r²SCAN gives the neutral V$_{As}$ defect (site 4 of 5) in In$_2$Ga$_4$As$_5$Sb in Pm (simulation box of 48 atoms) an average outward movement of the atoms coordinating the defect site of -0.154 Å and a largest displacement magnitude among host-lattice atoms of 0.547 Å. PBEsol+DMFT gives Sr$_2$CuP$_2$O$_8$ in C2/m (remark: not the ground state) a largest screened d-shell local moment in the paramagnetic phase of 0.853 μ_B and a maximum equal-time d-shell moment of 0.935 μ_B. PBEsol+DMFT predicts that the (110) surface plane of MoFe$_4$ in I4/m (film thickness 9.0 Å) has a largest screened d-shell local moment in the paramagnetic phase of 2.294 μ_B and a maximum equal-time d-shell moment of 2.625 μ_B. GGA-PBEsol predicts that SmOBr (samarium oxybromide) in P4/nmm has an a of 3.897 Å, a unit-cell edge length c of 7.946 Å, a ρ of 6.778 g/cm^3, a mean nearest-neighbour (NN) spacing of 2.571 Å and a shortest interatomic distance of 2.273 Å. Experimentally, it has a = 3.95, c = 7.909 Å and a density of 6.616 g/cm³. HSE gives a (001) film of LiInF$_3$ (thickness t ≈ 13 Å (ordered-cell indices), Ga substitution at the outermost In sites) (remark: doubtful: this k-mesh is coarse for a metal) a work function φ of 5.5 eV. optB88-vdW gives the neutral Ta$_{i}$ defect in Y$_3$Zr$_3$TaN$_8$ in R$\bar{3}$m (simulation box of 60 atoms) a mean density of states in a window of roughly ±0.4 eV centred on E$_F$ of 0.207 states/eV per atom. r²SCAN+rVV10 predicts that TaSn$_3$Te$_5$SSe$_2$ in Pm has a ρ of 6.376 g/cm^3, a mean nearest-neighbour (NN) spacing of 2.739 Å, an a of 7.097 Å, a b of 3.837 Å, a unit-cell edge length c of 13.06 Å and an interaxial angle β in the conventional cell of 90.67 °. PBEsol+U predicts that ordered PbZr$_{0.75}$Ti$_{0.25}$O$_3$ in Cm has a calculated widest band gap in the vicinity of the Fermi level of 2.885 eV and a calculated gap between the highest occupied and lowest unoccupied levels of 2.885 eV.